Computed values

[TASK] V_O near the amorphous-Al2O3/SnO(001) interface, 2.6 Å deep in the a-Al2O3 layer measured from interface 2, bonded to 3 Al (remark: one site in one model; one charge is only metastable; a lower structure may be missing; the same calculation in HSE06 missed its lab check): Fermi level position above the SnO VBM where the stable charge state changes between +2 and 0 = -0.13 eV